Simulation summary

rVV10 run on tetragonal PuNTe (P4/nmm, tetragonal) finished: density of states within about 0.4 eV of the Fermi energy = 1.367 states/eV per atom, spin polarization P close to the Fermi level = 63.67 %, highest spin magnetic moment among all atomic sites = 3.562 Bohr magnetons
DFT (r2SCAN) run on NaCl-type USb, (001) facet, 15.2 Å film finished: E_vac − E_F = 3.7 eV
r2SCAN+D3(BJ) run on rhombohedral YBr3 (R-3, rhombohedral), sheet, 3 layers finished: E_vac − E_CBM = 3.4 eV
hybrid DFT (HSE06) run on trigonal ordered K1.5Na0.5O (P-3m1, trigonal) finished: ΔH_mix relative to Na2O (P-3m1) and K2O (P-3m1) = 8.943 meV/atom
HSE06+D3(BJ) run on SbSe2 (R-3m), sheet, 1 layer finished: E_vac − E_F = 5.4 eV
r2SCAN+D3(BJ)-ATM run on tetragonal LiZn2AlO4 (I-42m, tetragonal), neutral lithium-on-aluminum antisite defect (LiAl), 40-atom cell finished: total magnetization of the cell = 2 Bohr magnetons, highest spin magnetic moment among all atomic sites = 0.265 Bohr magnetons
hybrid DFT (HSE06) run on tetragonal TaFePt2 (I4/mmm, tetragonal), (100) facet, 3.8 Å film finished: total magnetic moment per atom = 0.6 Bohr magnetons per atom
DFT (r2SCAN) run on monoclinic Ca2NbN3 (C2/c, monoclinic) finished: mean atomic volume = 15 Å³ per atom
hybrid DFT (HSE06) run on tetragonal La2CuZn4Ga3 (P-4m2, tetragonal) finished: density of states within about 0.4 eV of the Fermi energy = 0.377 states/eV per atom
r2SCAN+D3(BJ)-ATM run on orthorhombic ordered W0.5Mo0.5S1.5Se0.5 (Pmc21, orthorhombic), sheet, 1 layer finished: cleavage energy E_cl = 0.3 J/m²
rMS-RPBEl run on orthorhombic In2Al5Sb7 (Imm2, orthorhombic), neutral aluminum-on-indium antisite defect (AlIn), 28-atom cell, from the pure elements (remark: doubtful: it includes the strain energy of another functional's geometry) finished: formation energy E_f = -0.3 eV
DFT (PBEsol) run on hexagonal HfFe6Sn6 (P6/mmm, hexagonal), (10-11) facet, 8.1 Å film (remark: not the ground state) finished: average nearest-neighbor distance ⟨d_NN⟩ = 2.556 Å, z_max − z_min of the slab's atomic positions = 7.061 Å, shortest nearest-neighbor distance = 2.376 Å
DFT (r2SCAN) run on 2H-CuAlO2, selenium-on-aluminum substitution (SeAl), 1 in 8 finished: total magnetization of the cell = 1 Bohr magnetons, highest spin magnetic moment among all atomic sites = 0.352 Bohr magnetons
DFT (PBEsol) run on orthorhombic Tl2Cu2SnSe4 (Fmm2, orthorhombic), (110) facet, 8.0 Å film finished: VBM depth below vacuum = 5.2 eV
DFT (r2SCAN) run on CuMnZrS4 (Imma), Te substituting for S (next to 1 Cu, 1 Mn and 2 Zr), 1 in 16 finished: density of states within about 0.4 eV of the Fermi energy = 0.290 states/eV per atom, spin polarization P close to the Fermi level = 82.11 %, total magnetization of the cell = 16 Bohr magnetons, highest spin magnetic moment among all atomic sites = 4.134 Bohr magnetons
DFT (r2SCAN) run on Ag3InTiSe4 (P-43m) finished: mean atomic volume = 28 Å³ per atom
MACE-MPA-0 (machine-learned potential) run on rhombohedral W2Co3Ni3 (R32, rhombohedral) finished: Voigt–Reuss–Hill shear modulus = 78.31 GPa, Young's modulus (Voigt–Reuss–Hill average) = 214.4 GPa, elastic modulus C11 = 381.6 GPa, elastic modulus C12 = 243.6 GPa, elastic modulus C13 = 214.5 GPa, elastic modulus C33 = 353.1 GPa
DFT (PBEsol) run on orthorhombic CrAl (Pnma, orthorhombic), (010) facet, 4.1 Å film (remark: doubtful) finished: highest spin magnetic moment among all atomic sites = 1.996 Bohr magnetons
DFT (r2SCAN) run on monoclinic IrPt4NiSi4 (Pm, monoclinic) finished: lattice parameter a = 3.173 Å, lattice parameter b = 7.414 Å, c-axis length = 6.287 Å, volumetric mass density = 13.27 g/cm3, average nearest-neighbor distance ⟨d_NN⟩ = 2.437 Å, avg. distance from Ir to its 9 NNs = 2.619 Å
DFT (r2SCAN) run on rhombohedral Li3CuCl4 (R3m, rhombohedral), (11-20) facet, 3.8 Å film finished: E_vac − E_CBM = 2.2 eV
hybrid DFT (HSE06) run on La6RhCo2 (P-31m), (11-20) surface, 3.5 Å film (remark: doubtful: it includes the strain energy of another functional's geometry) finished: surface energy γ = 0.9 J/m²
rVV10 run on trigonal Mg2Ga2S2Se3 (P-3m1, trigonal), sheet, 2 layers finished: m_e* = 0.11 m_e
HISS+SOC run on orthorhombic Na2PtS2 (Immm, orthorhombic), (010) facet, 6.6 Å film finished: computed min. direct gap = 3.441 eV
DFT (PBEsol) run on tetragonal YMnFeGe2 (I-4m2, tetragonal), (100) facet, 3.9 Å film finished: E_vac − E_F = 4.1 eV
MACE-MPA-0 (machine-learned potential) run on tetragonal SrRuGa (P4/nmm, tetragonal), (101) facet, 7.5 Å film finished: surface energy γ = 0.9 J/m²
DFT (PBEsol) run on tetragonal Hf2TiRh3 (P4/mmm, tetragonal), (110) facet, 8.7 Å film finished: E_vac − E_F = 4.2 eV
DFT (r2SCAN) run on monoclinic TaMo3 (C2/m, monoclinic), (100) facet, 7.9 Å film finished: density of states within about 0.2 eV of the Fermi energy = 0.886 states/eV per atom
sX-LDA run on monoclinic SrP2 (P21/c, monoclinic), (001) facet, 5.9 Å film finished: VBM depth below vacuum = 3.9 eV
MACE-MPA-0 (machine-learned potential) run on rhombohedral ordered InP0.375As0.625 (R3m, rhombohedral), neutral oxygen in an interstitial position (O_i), 48-atom cell, from the pure elements finished: formation energy E_f = -1.7 eV
hybrid DFT (HSE06) run on monoclinic HfTa2Nb2C5 (C2/m, monoclinic), neutral carbon vacancy defect (VC) (next to 1 Hf, 3 Nb and 2 Ta), 30-atom cell, from the pure elements (remark: doubtful: it includes the strain energy of another functional's geometry) finished: formation energy E_f = 0.5 eV
DFT (r2SCAN) run on cubic GdAu2In (Fm-3m, cubic), (110) facet, 9.8 Å film (remark: doubtful: it includes the strain energy of another functional's geometry) finished: surface energy γ = 1.0 J/m²
PBE0 run on triclinic Ba4Li3AgHf2S10 (P1, triclinic) (remark: doubtful: it includes the strain energy of another functional's geometry) finished: ΔH_mix relative to Ba2Li2HfS5 (C2/m) and Ba2Ag2HfS5 (C2/m) = -0.169 meV/atom